ωB97X-D3(BJ) predicts that the abstraction reaction Al(CH3)3 + NH2 → Al(CH2)(CH3)2 + NH3 in the gas phase has a charge on Al in the first product from Hirshfeld population analysis of 0.56 e, a N-H distance (new bond, second product) of 1.01 angstrom, a Mayer bond order of the new N-H bond in the second product of 1.00 and a charge on the nitrogen centre in the second product by Hirshfeld partitioning of -0.33 e.